Simulation summary

t-HfO2 (001) slab in vacuum (P42/nmc, 6 cation layers), planes indexed in a 3.6 Å × 3.6 Å × 5.2 Å cell, no surface passivation, after in-plane cell relaxation, using pre-relaxation areas | r²SCAN+rVV10 (remark: not checked against measurements; the film left that phase as it relaxed, and what it became depends on the search) | mean metal–ligand bond distance ⟨d⟩ in metal layer 1 numbered from the surface and averaged over the two faces 2.063 Å | mean metal–ligand bond distance ⟨d⟩ in metal layer 2 numbered from the surface and averaged over the two faces 2.112 Å | mean metal–ligand bond distance ⟨d⟩ in metal layer 3 numbered from the surface and averaged over the two faces 2.125 Å
free-standing ZrO2 slab (parent phase: monoclinic P21/c, orientation: (-101), cation layers: 8), NH-for-O exchange at a coverage of 1 per 35 Å² on each surface | r²SCAN+rVV10 (remark: not checked against measurements) | mean metal–ligand bond distance ⟨d⟩ in metal layer 1 numbered from the surface and averaged over the two faces 2.101 Å | mean metal–ligand bond distance ⟨d⟩ in metal layer 2 numbered from the surface and averaged over the two faces 2.142 Å | mean metal–ligand bond distance ⟨d⟩ in metal layer 3 numbered from the surface and averaged over the two faces 2.147 Å | mean metal–ligand bond distance ⟨d⟩ in metal layer 4 numbered from the surface and averaged over the two faces 2.144 Å
free-standing α-Ga2O3(0001) slab (corundum, R-3c) with 8 cation layers, Miller indices referred to a 5.0 × 5.0 × 13.4 Å cell, clean surface | r²SCAN+rVV10 (remark: not checked against measurements) | mean metal–ligand bond distance ⟨d⟩ in metal layer 1 numbered from the surface and averaged over the two faces 1.891 Å | mean metal–ligand bond distance ⟨d⟩ in metal layer 2 numbered from the surface and averaged over the two faces 1.988 Å | mean metal–ligand bond distance ⟨d⟩ in metal layer 3 numbered from the surface and averaged over the two faces 1.988 Å | mean metal–ligand bond distance ⟨d⟩ in metal layer 4 numbered from the surface and averaged over the two faces 1.983 Å
a free-standing (110) film of 10 cation layers cut from rock salt (Fm-3m) MgO, 2×2 cell, with 2 HCl taken up on each face per 50 Å² cell | r²SCAN+rVV10 (remark: not checked against measurements) | mean metal–ligand bond distance ⟨d⟩ in metal layer 1 numbered from the surface and averaged over the two faces 2.128 Å | mean metal–ligand bond distance ⟨d⟩ in metal layer 2 numbered from the surface and averaged over the two faces 2.065 Å | mean metal–ligand bond distance ⟨d⟩ in metal layer 3 numbered from the surface and averaged over the two faces 2.098 Å | mean metal–ligand bond distance ⟨d⟩ in metal layer 4 numbered from the surface and averaged over the two faces 2.091 Å | mean metal–ligand bond distance ⟨d⟩ in metal layer 5 numbered from the surface and averaged over the two faces 2.094 Å
free-standing (110) slab of polar orthorhombic (Pca21) Hf0.5Zr0.5O2 with 8 cation layers, polar c axis, alternating Hf and Zr planes, under -3% biaxial strain, clean surfaces | r²SCAN+rVV10 (remark: not checked against measurements; it may have no barrier to the lower form; only metastable) | mean metal–ligand bond distance ⟨d⟩ in metal layer 1 numbered from the surface and averaged over the two faces 2.054 Å | mean metal–ligand bond distance ⟨d⟩ in metal layer 2 numbered from the surface and averaged over the two faces 2.108 Å | mean metal–ligand bond distance ⟨d⟩ in metal layer 3 numbered from the surface and averaged over the two faces 2.114 Å | mean metal–ligand bond distance ⟨d⟩ in metal layer 4 numbered from the surface and averaged over the two faces 2.115 Å
a free-standing (0001) film of 2 cation layers cut from wurtzite (P63mc) ZnO, 2×2 cell, with 2 × (F⁻ added on the positive face and H⁺ added on the negative face) per 36 Å² cell | r²SCAN+rVV10 (remark: not checked against measurements) | ⟨d_bond⟩ in cation layer 1 from the P+ face 2.021 Å | ⟨d_bond⟩ in cation layer 2 from the P+ face 1.962 Å
free-standing (0001) film of 6 cation layers cut from layered hexagonal (P63/mmc) AlN, Miller indices referred to a 3.3 × 3.3 × 4.1 Å cell, clean surface | r²SCAN+rVV10 (remark: not checked against measurements) | mean metal–ligand bond distance ⟨d⟩ in metal layer 1 numbered from the surface and averaged over the two faces 1.922 Å | mean metal–ligand bond distance ⟨d⟩ in metal layer 2 numbered from the surface and averaged over the two faces 1.946 Å | mean metal–ligand bond distance ⟨d⟩ in metal layer 3 numbered from the surface and averaged over the two faces 1.943 Å
a free-standing (01-11) film of 6 cation layers cut from hexagonal (P-3m1) La2O3, indexed on a 3.9 × 3.9 × 6.1 Å cell, 2×1 cell, with 3 HCl taken up on each face per 55 Å² cell | r²SCAN+rVV10 (remark: not checked against measurements; sensitive to the arrangement of H) | ⟨d_bond⟩ in cation layer 1 from the higher-E_vac face 2.548 Å | ⟨d_bond⟩ in cation layer 2 from the higher-E_vac face 2.448 Å | ⟨d_bond⟩ in cation layer 3 from the higher-E_vac face 2.450 Å | ⟨d_bond⟩ in cation layer 4 from the higher-E_vac face 2.451 Å | ⟨d_bond⟩ in cation layer 5 from the higher-E_vac face 2.448 Å | ⟨d_bond⟩ in cation layer 6 from the higher-E_vac face 2.549 Å
unsupported monoclinic θ-Al2O3(001) film (C2/m, 6 cation layers), 3 H2O adsorbed per side per 34 Å², (2×1) surface unit cell, indices of the 11.8 × 2.9 × 5.6 Å bulk cell | r²SCAN+rVV10 (remark: not checked against measurements; some molecules are loosely bound and turn easily; sensitive to the arrangement of H) | ⟨d_bond⟩ in cation layer 1 from the higher-E_vac face 1.843 Å | ⟨d_bond⟩ in cation layer 2 from the higher-E_vac face 1.851 Å | ⟨d_bond⟩ in cation layer 3 from the higher-E_vac face 1.850 Å | ⟨d_bond⟩ in cation layer 4 from the higher-E_vac face 1.850 Å | ⟨d_bond⟩ in cation layer 5 from the higher-E_vac face 1.850 Å | ⟨d_bond⟩ in cation layer 6 from the higher-E_vac face 1.843 Å
a free-standing (110) film of 4 cation layers cut from rutile (P42/mnm) TiO2, 2×1 cell, with 2 × (O added as a peroxide) on each face per 38 Å² cell | r²SCAN+rVV10 (remark: not checked against measurements) | mean metal–ligand bond distance ⟨d⟩ in metal layer 1 numbered from the surface and averaged over the two faces 1.955 Å | mean metal–ligand bond distance ⟨d⟩ in metal layer 2 numbered from the surface and averaged over the two faces 1.950 Å